Simulation summary

ZrTiV4Si12 [P2]
functional: PBE
DOS within ~0.4 eV of EF: 0.365 states/eV per atom

rocksalt PbTe [Fm3̄m, no. 225]
functional: GW (G₀W₀@PBE)
calculated bandgap: 1.0 eV
expt.: band gap 0.31 eV (direct)

GaSb [Pmmn, no. 59]
functional: PBE
DOS within ~0.4 eV of EF: 0.420 states/eV per atom
highest zone-center phonon frequency of the computed cell: 148.9 1/cm

InGa₂N₂As [P3m1, no. 156], at 6 GPa
functional: r²SCAN
D_calc: 6.600 g/cm³
mean NN distance: 2.046 Å
average distance from the N site to its 4 nearest neighbors: 1.945 Å

CuSn₅O₆ [Cm, no. 8]
functional: MACE-MPA-0 (machine-learned potential)
Voigt–Reuss–Hill shear modulus: 9.74 GPa
VRH Young's modulus: 26.19 GPa
VRH Poisson's ratio: 0.344
polycrystalline longitudinal elastic wave velocity vl: 2.793 km/s
vt (polycrystal): 1.362 km/s
Debye temperature from elastic constants: 168.3 K

ZrIr₄Zn [F4̄3m, no. 216], at 6 GPa
functional: MACE-MPA-0 (machine-learned potential)
V/N: 16 A^3/atom

Cu₂AlB₂ [Cmmm, no. 65]
functional: SevenNet-l3i5 (machine-learned potential)
V/N: 10 A^3/atom

AlB₅P₆ [Amm2, no. 38]
functional: r²SCAN+D3(BJ)
remark: doubtful: it includes the strain energy of another functional's geometry
enthalpy of formation: 0.1 eV per atom

ordered CdSe₀.₂₅S₀.₇₅ [P4/mmm, no. 123]
functional: PBEsol
remark: doubtful: it includes the strain energy of another functional's geometry
enthalpy of formation: -0.5 eV per atom

Pb₃Si₃N₈ [R3, no. 146]
functional: PBEsol
enthalpy of formation: 0.1 eV per atom

ordered Sc₀.₇₅Al₀.₂₅N [Pmmm, no. 47], -0.75% (100) biaxial strain
functional: MACE-MPA-0 (machine-learned potential)
remark: without LO-TO splitting
top zone-centre optical mode: 656 1/cm

Cr2MnSb3 [P-3m1], +0.5% biaxial strain in the (0001) plane
functional: r²SCAN
DOS within ~0.4 eV of EF: 0.442 states/eV per atom
DOS spin polarization near EF: 25.93 %
maximum site-projected spin moment: 3.499 μ_B

TaAs [I4₁md, no. 109]
functional: PBEsol
softest optical mode frequency at q = 0 (negative if unstable): 125.3 1/cm

Pb₂ZrSnO₆ [Amm2, no. 38], -2% (100) biaxial strain
functional: PBEsol
V/N: 14 A^3/atom

CsVTeO₆ [Imma, no. 74]
functional: PBE+U
enthalpy of formation: -2.0 eV per atom

AlBNAs [P6̄m2, no. 187]
functional: PET-MAD-S 1.6+D3(BJ) (machine-learned potential)
Voigt–Reuss–Hill shear modulus: 42.25 GPa
VRH Young's modulus: 107.3 GPa
C11: 410.1 GPa
C12: 145.8 GPa
C13: 1.08 GPa
C33: 31.32 GPa